{"compound": "V2O5", "space_group": "Imm2", "method": "DFT-r2SCAN", "electronic permittivity": 5.69, "lowest optical vibration [cm⁻¹]": 39, "highest vibration at Γ, with the longitudinal shift [cm⁻¹]": 1060, "largest principal refractive index": 2.53, "largest principal Born charge of V [e]": 8.29, "lab value": "V2O5 (Pmmn): electronic permittivity = 4"}